First-principles data

Compound & Symmetry & System & Theory & Result \\
\hline
CuAgGa4As2S4 & C222 & - & DFT (PBEsol) & arithmetic mean of the Voigt and Reuss shear moduli 31.67 GPa; isotropic Young's modulus in the Voigt–Reuss–Hill (VRH) scheme 83.17 GPa; highest Gamma-point phonon wavenumber of the calculated cell 338.6 cm^-1; mixing energy relative to CuGa2AsS2 and AgGa2AsS2 in the I-4m2 structure 4.512 meV/atom; Poisson's ratio (Hill) 0.313; polycrystalline longitudinal sound velocity 4.882 km/s \\
SrPb2O2I2 & C2/m & - & vdW-DF-cx & B_0 26 GPa \\
Ti2GaC & R3m & - & hybrid DFT (HSE06) & wavenumber of the lowest-lying optical phonon at the Brillouin zone centre (negative if imaginary) 118.2 cm^-1 \\
Li2GaAlO4 & I-4 & - & r2SCAN+D3(BJ) & conduction-band effective mass 0.46 m₀ \\
La3Bi6SbAs2 & C2/m & -1% biaxial strain in the (010) plane & MVS & calculated energy gap 0.00 eV \\
Nb4GaSiN2 & P-6m2 & - & DFT (r2SCAN) & formation enthalpy -0.77 eV atom⁻¹ \\
BeZn5Se6 & P3m1 & - & DFT (r2SCAN) & total (electronic + ionic) dielectric constant 9.0 \\
Ta2Si & I4/mcm & -1.5% biaxial strain in the (001) plane & DFT (r2SCAN) & wavenumber of the lowest-lying optical phonon at the Brillouin zone centre (negative if imaginary) 97.56 cm^-1 \\